Simulation summary

Compound & Space group & Case & Functional & Remark & E_f [eV] \\
\hline
HfPV2 & Cmcm & neutral phosphorus vacancy (Vac_P), 24-atom cell, from the pure elements & HSE06 & doubtful: it includes the strain energy of another functional's geometry & 5.89 \\
AsAuSr & P63/mmc & neutral copper interstitial (Cu_i), 24-atom cell, from the pure elements & r2SCAN+D4 & - & 2.30 \\
H6MnNaRb2 & P-3m1 & neutral rubidium vacancy (V_Rb), 60-atom cell, from the pure elements & PET-OMat-S+D3(BJ) (machine-learned potential) & - & 1.22 \\
Cu9Ga2Zn & P4/mmm & neutral antisite zinc on the copper sublattice (Zn_Cu) (site 3 of 4), 48-atom cell, from the pure elements & HSE06 & doubtful: it includes the strain energy of another functional's geometry & 0.20 \\